Simulation summary

When CoO7Ta2 (I-4m2, No. 119) (j: 1.1, double counting: following, bands: r2scan, kelvin: 600) is calculated with r2SCAN+DMFT at 600 K with J = 1.1 eV, the magnetic-ion contribution to the states at the poorer edge of the DMFT gap (0 if there is no gap or a wide band sets it) is 0.00 %. We ran r2SCAN meta-GGA on CrTaTi (Imma, No. 74) and found that its mean atomic volume is 16.3 A^3/atom. When AgCd2InS4 (Pmn21, No. 31) is calculated with r2SCAN+rVV10, the B0 is 62 GPa. We ran r2SCAN meta-GGA on the Ge2O6Pb(102) surface (P21212, No. 18) and found that its E_surf is 1.18 J/m^2. When PtTe3V2 (R-3c, No. 167) is calculated with r2SCAN+rVV10, the mass per unit volume is 8.50 g/cc, the formation energy with respect to competing phases is 161 meV per atom, the cohesive energy is 4.33 eV per atom and the density of states at the Fermi level is 0.24 per eV per atom. We ran r2SCAN meta-GGA on the Ba2O4Re(001) surface (I4/mmm, No. 139) and found that its E_surf is 0.51 J/m^2. We ran r2SCAN meta-GGA on CIn8 (P42/mcm, No. 132) and found that its mean atomic volume is 25.4 A^3/atom. We ran r2SCAN+rVV10 on CmPS3 (P21/c, No. 14) and found that its largest site-resolved magnetic moment is 6.72 μ_B, its Js is 0.00 T and its energetic preference for ferromagnetism over the lowest-lying alternative ordering is -2 meV per magnetic atom. When CoGeNS2 (C2/m, No. 12) is calculated with r2SCAN+rVV10, the mean atomic volume is 17.0 A^3/atom. When As2O5PtSr (C2/c, No. 15) is calculated with r2SCAN+rVV10, the heat of formation is -1.78 eV per atom. When the F6Li2Si(11-20) surface (P321, No. 150) is calculated with r2SCAN meta-GGA, the E_surf is 0.37 J/m^2. When BrO6P2Pm (P21/c, No. 14) is calculated with r2SCAN+rVV10 (remark: 4f moments left out), the net spin moment is 0.00 μB/atom. When NdO6RbTa2 (Pm, No. 6) is calculated with r2SCAN meta-GGA, the mean atomic volume is 15.1 A^3/atom. When Be2TiO4 (C2/c) is calculated with r2SCAN meta-GGA, the mass per unit volume is 3.68 g/cc, the formation energy with respect to competing phases is 101 meV per atom and the cohesive energy is 6.40 eV per atom. When the HfMnSi(101) surface (Pnma, No. 62) is calculated with r2SCAN meta-GGA, the E_surf is 2.37 J/m^2. When F8IY (I-4m2, No. 119) is calculated with the learned potential PET-MAD, at its own relaxed structure and not DFT's, the volume V after geometry optimisation with a machine-learned force field is 13.24 A^3/atom, the formation energy ΔEf with structures relaxed and evaluated by a machine-learned interatomic potential is -2.625 eV per atom and the MLIP energy above competing phases (MLIP-relaxed structures) is 159 meV per atom. We ran r2SCAN meta-GGA on N8Ta5Ti5 (P63/mmc, No. 194) and found that its net spin moment is 0.00 μB/atom. We ran r2SCAN meta-GGA on CuNi2Pd3 (P-3m1, No. 164) and found that its mass per unit volume is 10.46 g/cc, its cohesive energy is 4.24 eV per atom and its density of states at the Fermi level is 0.669 per eV per atom. We ran r2SCAN+rVV10 on ClI2Sb (P-1, No. 2) and found that its net spin moment is 0.00 μB/atom. We ran r2SCAN meta-GGA on Au2F3Ta (C2/c, No. 15) (non-spin-polarized) and found that its heat of formation is -2.04 eV per atom. We ran r2SCAN meta-GGA on Sb3SrZn (C2/m, No. 12) and found that its mean atomic volume is 29.2 A^3/atom. When Mg2MnSnO6 (R-3) is calculated with r2SCAN+U+rVV10, the net spin moment is 0.00 μB/atom. When MnO2Zn (P3m1, No. 156) is calculated with r2SCAN meta-GGA, the modulus of elasticity in shear is 31 GPa and the E is 87 GPa. As measured, CO2 (solid, Pa-3) has a density of 1.56 g/cm³ (solid). We ran r2SCAN+rVV10 on CO2 (R-3m, No. 166) and found that its mass per unit volume is 1.80 g/cc and its cohesive energy is 5.84 eV per atom. We ran r2SCAN meta-GGA on Fe2IrRu3Sn2 (Pn-3m, No. 224) and found that its heat of formation is -0.14 eV per atom. When MnIn2Te3Se (Pmm2) is calculated with HSE06 hybrid DFT, the theoretical direct gap Eg^dir is 1.62 eV. When Rh3Te8 (R-3, No. 148) is calculated with r2SCAN meta-GGA, the mass per unit volume is 8.02 g/cc, the formation energy with respect to competing phases is -10 meV per atom, the cohesive energy is 3.53 eV per atom and the density of states at the Fermi level is 0.29 per eV per atom. We ran r2SCAN+rVV10 on Sc2Te5V (P-3m1, No. 164) and found that its net spin moment is 0.00 μB/atom. We ran r2SCAN meta-GGA on InNbO3 (P21/c, No. 14) (non-spin-polarized) and found that its mass per unit volume is 5.84 g/cc and its cohesive energy is 5.80 eV per atom. When Lu2MgNO5Ta (Pc, No. 7) is calculated with r2SCANh, the theoretical direct gap Eg^dir is 5.11 eV, the theoretical Eg^SOC is 4.92 eV, the mass per unit volume is 9.36 g/cc and the formation energy with respect to competing phases is 58 meV per atom. We ran r2SCAN+rVV10 on RbCaSb (P4/nmm) and found that its heat of formation is -0.99 eV per atom. We ran r2SCAN+rVV10 on LiAt (Fm-3m) and found that its mean atomic volume is 29.4 A^3/atom.